Simulation summary

At the RPBE level, the (001) facet of Ti$_2$VRh$_3$As$_3$ [I-4m2, no. 119] shows a *OH adsorption energy ΔE from RPBE of -1.00 eV.